[r2SCAN+rVV10] fivefold-coordinated site on the α-AlF3 (01-12) surface, ligand transfer F* + TiCl4 → Cl* + TiFCl3, which hands Cl to a top Al atom (originally bonded to 5 F; already with 1 Cl in place of as many F), in-plane supercell area: 1.92 nm2 (remark: other bonds change too; the ligand ends on another atom): Cl-Al distance in the product between the atoms that were meant to bond = 3.67 Å